Computed values

Compound & Symmetry & Case & Method & Remark & Result \\
\hline
a free-standing (0001) film of 7 cation layers cut from wurtzite (P63mc) ZnO & - & 2×2 cell, with 2 × (OH⁻ added on the positive face and H⁺ added on the negative face), doped with 1 Mg for Zn per 36 Å² cell, dopants in the outermost cation layer at the polarization's negative face & r2SCAN+rVV10 & not checked against measurements & mean doping-induced bond-vector change in cation layer 1 from the positive polar face 0.00 angstrom; mean doping-induced bond-vector change in cation layer 2 from the positive polar face 0.00 angstrom; mean doping-induced bond-vector change in cation layer 3 from the positive polar face 0.00 angstrom; mean doping-induced bond-vector change in cation layer 4 from the positive polar face 0.00 angstrom; mean doping-induced bond-vector change in cation layer 5 from the positive polar face 0.01 angstrom; mean doping-induced bond-vector change in cation layer 6 from the positive polar face 0.02 angstrom \\
wurtzite OZn & - & defect pair of Cu incorporated on the Zn sublattice and In incorporated on the Zn sublattice, charge +1, spin 1/2, about C1 symmetry, nucleus: Zn with 4 O at 1.94 to 2.00 Å, 3.34 Å from the atom with the most spin & HSE06 & the isotropic part lacks core polarization & ⁶⁷Zn A-tensor principal value closest to zero -1.48 MHz; middle ⁶⁷Zn A-tensor principal value (ordered by magnitude) -1.92 MHz; ⁶⁷Zn principal hyperfine coupling constant (largest in magnitude) -2.07 MHz \\
EtOH adsorbed on bare 4H-SiC(11-20) & - & adsorbed as the whole molecule, 0.93 per square nanometre & ωB97M-V//r2SCAN+rVV10 & the same calculation in r2SCAN+rVV10 missed its lab check; at best metastable, as a reacted form is lower in r2SCAN+rVV10 & E$_{slab}$+ads − E$_{slab}$ − E$_{ads}$,free -1.88 eV \\
InAl3P4 & P-43m & Ru on In's site, an ordered alloy & r²SCAN & - & Bader charge on Ru for defect charge state q = +1 0.25 e; Bader charge on Ru for defect charge state q = 0 0.23 e; Bader charge on Ru for defect charge state q = -1 0.19 e; Bader charge on Ru for defect charge state q = -2 0.12 e \\